LDA gives the GeMoSi(010) surface [Fdd2] (film 6.6 angstroms in thickness) (remark: doubtful: it includes the strain energy of another functional's geometry) a specific surface energy of 1.90 J m⁻².